an isolated neutral Zn–Os atom pair (energy: CM frame, scattering: classical, potential: repulsive part, state: lowest found) was studied in scalar-relativistic PBE0 (remark: not checked against measurements), where its transport cross section at 100 eV equals 4.41 Å², its transport cross section at 300 eV equals 2.83 Å², its transport cross section at 1000 eV equals 1.63 Å² and its transport cross section at 3000 eV equals 0.922 Å². an isolated neutral Rb–Tl atom pair (energy: CM frame, scattering: classical, potential: repulsive part, state: lowest found) was studied in scalar-relativistic Hartree-Fock (remark: not checked against measurements), where its transport cross section at 100 eV equals 5.66 Å², its transport cross section at 300 eV equals 3.53 Å², its transport cross section at 1000 eV equals 2.00 Å² and its transport cross section at 3000 eV equals 1.09 Å².